Simulation summary

formula & space group & system & functional & remark & log10 of the equilibrium defect concentration per lattice site at 400 °C in the stoichiometric crystal & log₁₀ of the thermal-equilibrium defect concentration per lattice site at 400 °C for an 0.2 at.% Mo excess & log₁₀ of the thermal-equilibrium defect concentration per lattice site at 400 °C for an 0.2 at.% Si excess \\
\hline
moly disilicide (MoSi$_2$) & I4/mmm & molybdenum-on-silicon antisite defect (MoSi) & RPBE + dilute-defect thermodynamics with r²SCAN vibrations & not checked against measurements; may not be converged with the cell's size & -31.9 & -2.7 & -50.9 \\